Task: estimate the r²SCAN result for Cr$_7$Pt (I4/mmm) (remark: doubtful).
Answer: E$_{form}$ -0.05 eV per atom